{"compound": "Hg3Cd3S5Te", "space_group": "Cm, No. 8", "system": "substitutional indium impurity at the mercury site (next to 4 S), 1 in 9", "method": "r2SCAN", "cell length a [Å]": 7.382, "b-axis lattice constant [Å]": 12.81, "length of lattice vector c [Å]": 6.952, "avg. dopant–NN distance (4 neighbors) [Å]": 2.524, "change in cell volume per atom [%]": 0.860}
{"compound": "HfZrS3Te", "space_group": "P2/m", "method": "rVV10", "cell length a [Å]": 6.504, "b-axis lattice constant [Å]": 3.723, "length of lattice vector c [Å]": 12.61}